Simulation summary

HISS predicts that an O vacancy near the interface of monoclinic HfO₂(001) on amorphous SiO₂ (2.5 Å from interface 1, on the monoclinic HfO₂ side) (remark: one site in one model; a metastable level in HSE06; the same calculation in HSE06 missed its lab check) has a transition level above valence band of monoclinic HfO2 (+2/+1) of 4.18 eV and a transition level above valence band of monoclinic HfO2 (+1/0) of 4.08 eV.